{"formula": "wurtzite AlN", "sg": "P63mc", "case": "B on Al's site next to C on N's site, charge +2, spin 1/2, about Cs symmetry, nucleus: N with 1 B at 1.51 Å and 3 Al at 1.92 to 2.00 Å, 2.57 Å from the atom with the most spin, mean of 2 alike", "xc": "HSE06 hybrid DFT", "remark": "the sign means little, as η is near 1", "quadrupole coupling eQVzz/h of ¹⁴N [MHz]": -1.21, "field-gradient asymmetry η": 0.92}